DFT results

Task: estimate the PET-OMat-S (machine-learned potential) result for Nb5MoSi2 (P-4m2).
Answer: bulk modulus 178 GPa

Q: What does MACE-MPA-0 (machine-learned potential) give for BaLuP2O8 (P-3m1, no. 164)?
A: The bulk modulus is 64 GPa.